DFT results

Q: What does r2SCAN+U give for CuMnCrO4 [P2/m]?
A: The E_form is -1.74 eV per atom.

Q: What does DFT-r2SCAN give for KScW2O8 [P-3m1]?
A: The E_form is -2.69 eV per atom.

Q: What does DFT-r2SCAN give for Cs3RhH4 [I4/mmm]?
A: The E_form is -0.30 eV per atom.

Task: estimate the DFT-r2SCAN result for Y2ThS4 [P4/mmm].
Answer: E_form -2.23 eV per atom

Q: What does r2SCAN+rVV10 give for VSeS [P63mc]?
A: The E_form is -0.95 eV per atom.

Q: What does optB86b-vdW give for TaSBr [R3m]?
A: The E_form is -1.02 eV per atom.

Q: What does r2SCAN+U+rVV10 give for CsCrCl3 (cesium chromium trichloride) [Pm-3m]?
A: The E_form is -1.78 eV per atom.

Q: What does DFT-r2SCAN give for CaRh4Be2Ge2 [I4/mmm]?
A: The E_form is -0.70 eV per atom.

Task: estimate the DFT-r2SCAN result for RhIrIn2 [Fm-3m].
Answer: E_form -0.33 eV per atom

Task: estimate the r2SCAN+U result for UO2Cl2 (uranyl chloride) [R-3].
Answer: E_form -2.49 eV per atom
Measurements on UO2Cl2 (Pnma) find a formation enthalpy of -291.37 kcal/mol (298 K).

Q: What does r2SCAN+rVV10 give for AgSbTe2 [R-3m]?
A: The E_form is -0.10 eV per atom.
As measured, AgSbTe2 (Fm-3m) has a formation enthalpy of -44.5 kJ/mol (298 K, EMF).

Q: What does r2SCAN+rVV10 give for Ba2Sb2Se5 [P-3m1]?
A: The E_form is -1.11 eV per atom.